Mg2Pb3S4Se (C2/m), neutral Mg vacancy, 30-atom cell, from the pure elements; MS2 (remark: doubtful: it includes the strain energy of another functional's geometry); formation energy E_f 3.83 eV